1. W4Al3N8(0001) surface in #194: r²SCAN work function 4.46 eV
2. Ta7Li6N14(0001) surface in #148: r²SCAN work function 3.85 eV
3. Ti2CO(001) surface in #141: r²SCAN work function 3.22 eV
4. base-centered orthorhombic (BCO) nitinol(010) surface, spin-paired calculation: r²SCAN work function 4.00 eV
5. Ti2GeSi(120) surface in #31: r²SCAN work function 4.39 eV
6. Mg4Rh5Hg2 in I4/mmm, (001) surface: r²SCAN work function 4.25 eV
7. NiCaSi2(100) surface in #63, spin-paired calculation: PBEsol work function 3.70 eV
8. In2PtPd(211) surface in #225: r²SCAN work function 4.45 eV
9. Be12Co(310) surface in #139, spin-paired calculation: r²SCAN work function 4.47 eV
10. Zr2O3 (zirconium sesquioxide) in #115, (001) surface: PBEsol work function 3.23 eV
11. Al2MnMg(001) surface in #129: r²SCAN work function 3.86 eV
12. V in Im-3m, (211) surface: r²SCAN work function 3.95 eV [experiment: V (Im-3m): work function = 4.12 eV (thermionic)]
13. AlB2-type tantalum diboride(11-22) surface in #191: r²SCAN work function 4.29 eV [experiment: TaB2 (P6/mmm): work function = 4.09 eV (298 K)]
14. Al3Co2La(20-21) surface in #191: r²SCAN work function 3.67 eV
15. HgPd2Zr6(107) surface in #139: r²SCAN work function 3.75 eV
16. Cu4LaSr(11-24) surface in #191: r²SCAN work function 2.89 eV